First-principles data

formula  symmetry  method  result
orthorhombic Ti2Cr3Ge4  No. 62  r²SCAN  heat of formation -0.30 eV per atom
Nb5VS8  Pbam  r²SCAN  average volume per atom 17.6 Å³/atom